When SiCl2 on the (111) surface of molybdenum is calculated with rev-vdW-DF2 (remark: some starts fell apart, so it may be short-lived), the shortest Cl–Mo bond length between adsorbate and surface is 2.52 Å, the shortest Si–Mo bond length between adsorbate and surface is 2.44 Å and the Cl–Si bond length in the adsorbate is 2.30 Å. We ran rev-vdW-DF2 on SiCl3 on the Mo/Si-terminated (110) surface of tetragonal MoSi2 and found that its shortest Cl–Mo bond length between adsorbate and surface is 2.65 Å, its shortest Si–Mo bond length between adsorbate and surface is 2.51 Å, its shortest adsorbate-surface Si-Si bond length is 2.71 Å and its maximum Cl-Si bond length within the adsorbate is 2.34 Å.